Simulation summary

CoNi2RhIr (P21/m); r²SCAN; average QTAIM atomic volume of Co: 10.3 Å^3; average QTAIM atomic volume of Ni: 10.6 Å^3; average QTAIM atomic volume of Rh: 13.9 Å^3; average QTAIM atomic volume of Ir: 15.6 Å^3
NiAuZn6 (C2/m); r²SCAN; average QTAIM atomic volume of Ni: 13.4 Å^3; average QTAIM atomic volume of Au: 20.5 Å^3; average QTAIM atomic volume of Zn: 13.1 Å^3
orthorhombic Ag<sub>2</sub>TeS<sub>3</sub> (Cmc2<sub>1</sub>); r2SCAN+rVV10; average QTAIM atomic volume of Ag: 21.9 Å^3; average QTAIM atomic volume of Te: 27.3 Å^3; average QTAIM atomic volume of S: 26.6 Å^3
orthorhombic V<sub>2</sub>Co<sub>3</sub>Ir<sub>3</sub> (Pmmm); r²SCAN; average QTAIM atomic volume of V: 8.7 Å^3; average QTAIM atomic volume of Co: 10.8 Å^3; average QTAIM atomic volume of Ir: 16.8 Å^3
tetragonal Ba<sub>2</sub>MnPt<sub>3</sub>Sn<sub>4</sub> (P-4m2); r²SCAN; average QTAIM atomic volume of Ba: 25.8 Å^3; average QTAIM atomic volume of Mn: 17.0 Å^3; average QTAIM atomic volume of Pt: 27.8 Å^3; average QTAIM atomic volume of Sn: 23.5 Å^3
trigonal EuGe<sub>3</sub>I<sub>8</sub> (P3m1); r2SCAN+rVV10; average QTAIM atomic volume of Eu: 21.0 Å^3; average QTAIM atomic volume of Ge: 19.6 Å^3; average QTAIM atomic volume of I: 45.8 Å^3
monoclinic Ba<sub>6</sub>O<sub>5</sub>F (C2/m); r²SCAN; average QTAIM atomic volume of Ba: 25.6 Å^3; average QTAIM atomic volume of O: 17.1 Å^3; average QTAIM atomic volume of F: 15.3 Å^3
rhombohedral BaNi<sub>6</sub>Ga<sub>12</sub> (R-3m); r²SCAN; average QTAIM atomic volume of Ba: 25.3 Å^3; average QTAIM atomic volume of Ni: 14.2 Å^3; average QTAIM atomic volume of Ga: 15.4 Å^3
tetragonal YFeBC (P4/nmm); r²SCAN; average QTAIM atomic volume of Y: 13.1 Å^3; average QTAIM atomic volume of Fe: 12.7 Å^3; average QTAIM atomic volume of B: 8.1 Å^3; average QTAIM atomic volume of C: 16.2 Å^3
Ti2AgAu (P4mm); r²SCAN; average QTAIM atomic volume of Ti: 13.1 Å^3; average QTAIM atomic volume of Ag: 19.1 Å^3; average QTAIM atomic volume of Au: 21.9 Å^3
half-Heusler ZrCoBi; r²SCAN; average QTAIM atomic volume of Zr: 15.4 Å^3; average QTAIM atomic volume of Co: 16.4 Å^3; average QTAIM atomic volume of Bi: 27.3 Å^3
monoclinic CaY<sub>4</sub>S<sub>7</sub> (Cm); r²SCAN; average QTAIM atomic volume of Ca: 13.0 Å^3; average QTAIM atomic volume of Y: 14.6 Å^3; average QTAIM atomic volume of S: 29.5 Å^3
trigonal Y<sub>6</sub>Al<sub>3</sub>S<sub>14</sub> (P3); r²SCAN; average QTAIM atomic volume of Y: 14.5 Å^3; average QTAIM atomic volume of Al: 4.8 Å^3; average QTAIM atomic volume of S: 27.6 Å^3
monoclinic CdInIBr4 (C2/m); r2SCAN+rVV10; average QTAIM atomic volume of Cd: 21.4 Å^3; average QTAIM atomic volume of In: 19.2 Å^3; average QTAIM atomic volume of I: 48.4 Å^3; average QTAIM atomic volume of Br: 39.6 Å^3
trigonal InGaSeS (P3m1); r2SCAN+rVV10; average QTAIM atomic volume of In: 22.5 Å^3; average QTAIM atomic volume of Ga: 17.3 Å^3; average QTAIM atomic volume of Se: 31.8 Å^3; average QTAIM atomic volume of S: 29.8 Å^3
orthorhombic FrPa<sub>2</sub>F<sub>11</sub> (Ibam); r²SCAN; average QTAIM atomic volume of Fr: 40.8 Å^3; average QTAIM atomic volume of Pa: 15.4 Å^3; average QTAIM atomic volume of F: 16.9 Å^3
Ag2ScInS4 (I-4); r²SCAN; average QTAIM atomic volume of Ag: 22.7 Å^3; average QTAIM atomic volume of Sc: 11.9 Å^3; average QTAIM atomic volume of In: 18.8 Å^3; average QTAIM atomic volume of S: 29.8 Å^3
rhombohedral Ba<sub>4</sub>SrIn<sub>2</sub> (R-3m); r²SCAN; average QTAIM atomic volume of Ba: 38.7 Å^3; average QTAIM atomic volume of Sr: 27.9 Å^3; average QTAIM atomic volume of In: 66.8 Å^3
C32H24N6O2 (P-1); r2SCAN+rVV10; average QTAIM atomic volume of C: 9.8 Å^3; average QTAIM atomic volume of H: 6.1 Å^3; average QTAIM atomic volume of O: 13.9 Å^3; average QTAIM atomic volume of N: 15.8 Å^3
monoclinic Sr<sub>3</sub>Ga<sub>4</sub>Al<sub>7</sub> (C2/m); r²SCAN; average QTAIM atomic volume of Sr: 18.5 Å^3; average QTAIM atomic volume of Ga: 28.1 Å^3; average QTAIM atomic volume of Al: 18.2 Å^3
monoclinic La<sub>4</sub>Mg<sub>3</sub>Co<sub>2</sub> (P2/m); r²SCAN; average QTAIM atomic volume of La: 28.7 Å^3; average QTAIM atomic volume of Mg: 27.0 Å^3; average QTAIM atomic volume of Co: 25.4 Å^3
monoclinic Zr<sub>3</sub>TiSn (P2<sub>1</sub>/c); r²SCAN; average QTAIM atomic volume of Zr: 20.4 Å^3; average QTAIM atomic volume of Ti: 17.4 Å^3; average QTAIM atomic volume of Sn: 29.7 Å^3
trigonal Li3LuAs2 (P-3m1); r²SCAN; average QTAIM atomic volume of Li: 3.5 Å^3; average QTAIM atomic volume of Lu: 15.4 Å^3; average QTAIM atomic volume of As: 37.4 Å^3
monoclinic K<sub>6</sub>IBr<sub>5</sub> (C2/m); r2SCAN+rVV10; average QTAIM atomic volume of K: 22.1 Å^3; average QTAIM atomic volume of I: 58.8 Å^3; average QTAIM atomic volume of Br: 48.7 Å^3
hexagonal Zr<sub>9</sub>Ta<sub>4</sub>Pt (P6<sub>3</sub>/mmc); r²SCAN; average QTAIM atomic volume of Zr: 19.6 Å^3; average QTAIM atomic volume of Ta: 24.7 Å^3; average QTAIM atomic volume of Pt: 29.4 Å^3
V6NiSi (Pm-3); r²SCAN; average QTAIM atomic volume of V: 11.3 Å^3; average QTAIM atomic volume of Ni: 15.7 Å^3; average QTAIM atomic volume of Si: 17.5 Å^3
orthorhombic ScRh<sub>5</sub> (Cmmm); r²SCAN; average QTAIM atomic volume of Sc: 9.2 Å^3; average QTAIM atomic volume of Rh: 15.5 Å^3
TaSb3S8 (R-3m); r2SCAN+rVV10; average QTAIM atomic volume of Ta: 12.3 Å^3; average QTAIM atomic volume of Sb: 17.4 Å^3; average QTAIM atomic volume of S: 27.3 Å^3
hexagonal Hf<sub>15</sub>Zr (P-6m2); r²SCAN; average QTAIM atomic volume of Hf: 22.6 Å^3; average QTAIM atomic volume of Zr: 19.6 Å^3
rhombohedral Mg<sub>3</sub>HgCl<sub>8</sub> (R-3m); r2SCAN+rVV10; average QTAIM atomic volume of Mg: 5.5 Å^3; average QTAIM atomic volume of Hg: 19.0 Å^3; average QTAIM atomic volume of Cl: 30.0 Å^3
Pd2Au3In2 (C2/m); r²SCAN; average QTAIM atomic volume of Pd: 16.8 Å^3; average QTAIM atomic volume of Au: 19.6 Å^3; average QTAIM atomic volume of In: 15.5 Å^3
ScMgAu4 (C2/m); r²SCAN; average QTAIM atomic volume of Sc: 10.2 Å^3; average QTAIM atomic volume of Mg: 5.6 Å^3; average QTAIM atomic volume of Au: 23.1 Å^3